Computed values

- TaW$_{5}$Mo$_{2}$ [Pbam, no. 55], V$_{\mathrm{W}}$ (q = 0) defect (site 1 of 3), calculated in a cell of 32 atoms: r2SCAN mean density of states in a window of roughly ±0.4 eV centred on E$_{F}$ 0.521 states/eV per atom
- Sc$_{3}$Ir$_{2}$Co [P-3m1, no. 164], V$_{\mathrm{Ir}}$ (q = 0) defect (site 2 of 3), calculated in a cell of 36 atoms: PBEsol mean density of states in a window of roughly ±0.4 eV centred on E$_{F}$ 0.424 states/eV per atom, net μ$_{spin}$ per cell 0.000 μ_B, maximum atom-resolved spin moment 0.000 μ_B
- Pd$_{2}$SnTe$_{3}$Se$_{3}$ [Cm, no. 8]: MS-B86bl mean density of states in a window of roughly ±0.4 eV centred on E$_{F}$ 0.448 states/eV per atom
- Ru2CoAl3 [P4/mmm], neutral Ru vacancy, 24-atom cell: HSE06 mean density of states in a window of roughly ±0.4 eV centred on E$_{F}$ 0.336 states/eV per atom
- La$_{3}$Pd$_{2}$Au$_{3}$ [Cmcm, no. 63]: WC mean density of states in a window of roughly ±0.4 eV centred on E$_{F}$ 0.552 states/eV per atom
- Ca$_{4}$Mg$_{3}$ [R-3, no. 148], V$_{\mathrm{Ca}}$ (q = 0) defect (next to 2 Ca and 6 Mg), calculated in a cell of 28 atoms: SCAN+rVV10 mean density of states in a window of roughly ±0.4 eV centred on E$_{F}$ 0.865 states/eV per atom
- W$_{2}$V$_{2}$S$_{7}$Se [P3m1, no. 156], Vac$_{\mathrm{V}}$ (q = 0) defect (next to 6 S), calculated in a cell of 36 atoms: r2SCAN mean density of states in a window of roughly ±0.4 eV centred on E$_{F}$ 0.168 states/eV per atom, maximum atom-resolved spin moment 0.957 μ_B
- Pd$_{2}$Sn [P-62m, no. 189], Pb$_{\mathrm{Sn}}$ defect (11-fold site), dopant: Pb, 11.1%: r2SCAN (remark: doubtful) mean density of states in a window of roughly ±0.4 eV centred on E$_{F}$ 0.285 states/eV per atom
- Sc2BiSe [R3m], neutral Se vacancy, 28-atom cell: LDA mean density of states in a window of roughly ±0.4 eV centred on E$_{F}$ 0.696 states/eV per atom
- YLu$_{7}$C$_{3}$N [Cm, no. 8]: HSE12s mean density of states in a window of roughly ±0.4 eV centred on E$_{F}$ 0.386 states/eV per atom
- MgScHfFe [P4mm, no. 99], Hf$_{\mathrm{Fe}}$ (q = 0) defect, calculated in a cell of 32 atoms: PBEsol mean density of states in a window of roughly ±0.4 eV centred on E$_{F}$ 0.897 states/eV per atom
- Ta2PdS6 [C2/m], V substituting for Ta, 25% V: HSE06+D3(BJ) (remark: doubtful: the average over energy may be far from the value at the Fermi level itself, and can even change the other way) mean density of states in a window of roughly ±0.4 eV centred on E$_{F}$ 0.070 states/eV per atom
- Hf$_{2}$Ni$_{2}$Sn [P4$_{2}$/mnm, no. 136], (100) surface, 3.5-Å-thick slab: r2SCAN mean density of states in a window of roughly ±0.4 eV centred on E$_{F}$ 0.968 states/eV per atom
- Ag$_{3}$Zn$_{2}$Al$_{6}$ [R-3m, no. 166], Sn$_{\mathrm{Zn}}$ defect, site fraction 1/8: r2SCAN mean density of states in a window of roughly ±0.4 eV centred on E$_{F}$ 0.313 states/eV per atom
- AuSnSb [P2$_{1}$3, no. 198], Ge$_{\mathrm{Sb}}$ defect, site fraction 1/8: r2SCAN mean density of states in a window of roughly ±0.4 eV centred on E$_{F}$ 0.381 states/eV per atom
- SrCaRuCuZn$_{6}$ [Cm, no. 8]: MS-B86bl mean density of states in a window of roughly ±0.4 eV centred on E$_{F}$ 0.434 states/eV per atom
- ordered Mg$_{0.875}$Zn$_{0.125}$ [P-6m2, no. 187], Mg$_{\mathrm{Zn}}$ (q = 0) defect, calculated in a cell of 48 atoms: r2SCAN (remark: doubtful) mean density of states in a window of roughly ±0.4 eV centred on E$_{F}$ 0.308 states/eV per atom
- Ba$_{3}$Ga$_{5}$ [P6$_{3}$/mmc, no. 194], V$_{\mathrm{Ga}}$ (q = 0) defect (4-fold site), calculated in a cell of 32 atoms: HISS mean density of states in a window of roughly ±0.4 eV centred on E$_{F}$ 0.338 states/eV per atom
- TiNbGe [P-62m, no. 189], V$_{\mathrm{Ge}}$ (q = 0) defect (6-fold site), calculated in a cell of 27 atoms: r2SCAN mean density of states in a window of roughly ±0.4 eV centred on E$_{F}$ 0.503 states/eV per atom
- SrCa2YSe4 [P2/m], neutral Sr-on-Ca antisite (site 2 of 2), 32-atom cell: mBEEF mean density of states in a window of roughly ±0.4 eV centred on E$_{F}$ 0.273 states/eV per atom
- modified-fluorite RuO$_{2}$: r2SCAN+D3(BJ)-ATM mean density of states in a window of roughly ±0.4 eV centred on E$_{F}$ 0.507 states/eV per atom
- MoRuCoAl$_{9}$ [P1, no. 1], Mo$_{\mathrm{Al}}$ (q = 0) defect (site 3 of 5), calculated in a cell of 36 atoms: HSE06 mean density of states in a window of roughly ±0.4 eV centred on E$_{F}$ 0.212 states/eV per atom, spin polarization around the Fermi energy -5.87 %, net μ$_{spin}$ per cell 4.624 μ_B, maximum atom-resolved spin moment 1.680 μ_B
- Co2Pt2Ni4Si3Ge [I4mm]: r2SCAN mean density of states in a window of roughly ±0.4 eV centred on E$_{F}$ 0.679 states/eV per atom, formation energy referenced to the P4mm phases of CoPtNi$_{2}$Ge$_{2}$ and CoPtNi$_{2}$Si$_{2}$ 2.448 meV/atom
- TaMo$_{4}$Si$_{3}$ [C2/c, no. 15], Mo$_{\mathrm{Ta}}$ (q = 0) defect, calculated in a cell of 32 atoms: r2SCAN mean density of states in a window of roughly ±0.4 eV centred on E$_{F}$ 0.603 states/eV per atom
- Ge$_{4}$Si$_{11}$C [Cm, no. 8], V$_{\mathrm{Si}}$ (q = 0) defect (site 4 of 11), calculated in a cell of 32 atoms: GFN1-xTB (tight binding) mean density of states in a window of roughly ±0.4 eV centred on E$_{F}$ 0.253 states/eV per atom
- BaIr$_{2}$B$_{2}$ [I4/mmm, no. 139], Cl$_{\mathrm{B}}$ defect, site fraction 1/10: r2SCAN mean density of states in a window of roughly ±0.4 eV centred on E$_{F}$ 0.280 states/eV per atom
- MnVSe3 [Pm], neutral Se vacancy (next to 3 V), 30-atom cell: r2SCAN mean density of states in a window of roughly ±0.4 eV centred on E$_{F}$ 0.492 states/eV per atom, spin polarization around the Fermi energy 0.94 %, net μ$_{spin}$ per cell 0.380 μ_B, maximum atom-resolved spin moment 4.025 μ_B
- B2 NiAl, Sc$_{\mathrm{Ni}}$ defect, site fraction 1/16: HSE06 mean density of states in a window of roughly ±0.4 eV centred on E$_{F}$ 0.339 states/eV per atom
- Nb2CuZn3 [P63/mmc], Al substituting for Zn, 1 in 18: PBEsol mean density of states in a window of roughly ±0.4 eV centred on E$_{F}$ 0.815 states/eV per atom
- Mg$_{8}$Ag$_{2}$In [Imm2, no. 44], Sn$_{\mathrm{In}}$ defect, site fraction 1/4: HSE12s mean density of states in a window of roughly ±0.4 eV centred on E$_{F}$ 0.291 states/eV per atom
- Pb$_{2}$FeNbO$_{6}$ [I4/mmm, no. 139]: r2SCAN (remark: not the ground state) mean density of states in a window of roughly ±0.4 eV centred on E$_{F}$ 0.007 states/eV per atom, maximum atom-resolved spin moment 4.077 μ_B [measured: PbFe0.5Nb0.5O3 (alloy, rhombohedral perovskite, R3): ordered moment = 2.55 μB (polycrystal, for Fe, 4.2 K, neutron diffraction)]
- Pt$_{2}$Sn$_{3}$ [P6$_{3}$/mmc, no. 194], vanadium substitutional on Sn (6-fold site), dopant: V, 16.7%: HSE06 mean density of states in a window of roughly ±0.4 eV centred on E$_{F}$ 0.387 states/eV per atom, spin polarization around the Fermi energy 2.72 %, net μ$_{spin}$ per cell 2.551 μ_B, maximum atom-resolved spin moment 2.597 μ_B